Computed values

DFT-r2SCAN run on YbAsO4 (I41/amd) finished: density of states effective mass for electrons = 36 m0, effective conduction band density of states (300 K) = 5.5e+21 cm^-3, energy of the next same-spin conduction band above the lowest conduction band = 0.00 eV, hole effective mass = 14 m0, hole DOS mass m_dh = 13 m0, VB effective density of states at 300 K = 1.2e+21 cm^-3
r2SCAN+rVV10 run on (CO2)(Cl2) (C2/m) finished: density of states effective mass for electrons = 12 m0, effective conduction band density of states (300 K) = 9.8e+20 cm^-3, gap to the next-higher conduction band = 2.96 eV, hole effective mass = 4.3 m0, hole DOS mass m_dh = 12 m0, VB effective density of states at 300 K = 9.9e+20 cm^-3
DFT-r2SCAN run on BaSeF6 (No. 166) finished: density of states effective mass for electrons = 3.3 m0, effective conduction band density of states (300 K) = 1.5e+20 cm^-3, gap to the next-higher conduction band = 0.66 eV, hole effective mass = 4.1 m0, hole DOS mass m_dh = 13 m0, VB effective density of states at 300 K = 1.2e+21 cm^-3
DFT-r2SCAN run on Rb3Hg2Cl2F5 (No. 139) finished: density of states effective mass for electrons = 0.50 m0, effective conduction band density of states (300 K) = 8.8e+18 cm^-3, gap to the next-higher conduction band = 1.37 eV, hole effective mass = 2.7 m0, hole DOS mass m_dh = 5.3 m0, VB effective density of states at 300 K = 3e+20 cm^-3
DFT-r2SCAN run on Li2EuGeSe2S2 (C2) finished: density of states effective mass for electrons = 0.48 m0, effective conduction band density of states (300 K) = 8.3e+18 cm^-3, energy of the next same-spin conduction band above the lowest conduction band = 0.73 eV, hole DOS mass m_dh = 49 m0, VB effective density of states at 300 K = 8.5e+21 cm^-3, spacing between the uppermost valence band and the next one of like spin = 0.00 eV
r2SCAN+rVV10 run on C13H22O3 (No. 4) finished: density of states effective mass for electrons = 21 m0, effective conduction band density of states (300 K) = 2.4e+21 cm^-3, gap to the next-higher conduction band = 0.00 eV, hole effective mass = 14 m0, hole DOS mass m_dh = 11 m0, VB effective density of states at 300 K = 8.7e+20 cm^-3
r2SCAN+rVV10 run on Rb2NaLuI6 (No. 225) finished: density of states effective mass for electrons = 3.8 m0, effective conduction band density of states (300 K) = 1.8e+20 cm^-3, gap to the next-higher conduction band = 0.00 eV, hole effective mass = 1.2 m0, hole DOS mass m_dh = 5.2 m0, VB effective density of states at 300 K = 3e+20 cm^-3
DFT-r2SCAN run on Lu2ZrO5 (No. 63) finished: density of states effective mass for electrons = 0.50 m0, effective conduction band density of states (300 K) = 8.9e+18 cm^-3, gap to the next-higher conduction band = 0.35 eV, hole effective mass = 2.0 m0, hole DOS mass m_dh = 3.0 m0, VB effective density of states at 300 K = 1.3e+20 cm^-3
r2SCAN+rVV10 run on TlNbO3 (No. 148) finished: density of states effective mass for electrons = 4.7 m0, effective conduction band density of states (300 K) = 2.6e+20 cm^-3, gap to the next-higher conduction band = 0.19 eV, hole effective mass = 0.80 m0, hole DOS mass m_dh = 0.88 m0, VB effective density of states at 300 K = 2.1e+19 cm^-3
DFT-r2SCAN run on Y(ClO4)3 (No. 176) finished: density of states effective mass for electrons = 3.8 m0, effective conduction band density of states (300 K) = 1.9e+20 cm^-3, gap to the next-higher conduction band = 0.02 eV, hole effective mass = 27 m0, hole DOS mass m_dh = 32 m0, VB effective density of states at 300 K = 4.5e+21 cm^-3
r2SCAN+rVV10 run on Ca5Bi3F (No. 140) finished: density of states effective mass for electrons = 0.16 m0, effective conduction band density of states (300 K) = 1.6e+18 cm^-3, gap to the next-higher conduction band = 0.31 eV, hole effective mass = 0.30 m0, hole DOS mass m_dh = 0.59 m0, VB effective density of states at 300 K = 1.1e+19 cm^-3
r2SCAN+rVV10 run on NaMgAuTe2 (No. 13) finished: density of states effective mass for electrons = 1.0 m0, effective conduction band density of states (300 K) = 2.5e+19 cm^-3, gap to the next-higher conduction band = 0.60 eV, hole effective mass = 0.61 m0, hole DOS mass m_dh = 0.68 m0, VB effective density of states at 300 K = 1.4e+19 cm^-3